First-principles data

r2SCAN+rVV10 gives AgLaOS(102) (P4/nmm) covered by YMg(100) (Pm-3m) (remark: this method failed a lab check: work of separation) a work of separation of 2.41 J/m².
r2SCAN+rVV10 gives CoSi(100) (P213) covered by MoO2(001) (P42/mnm) a work of separation of 2.08 J/m², a shortest distance across of 1.69 Å and a contact potential of -0.353 eV.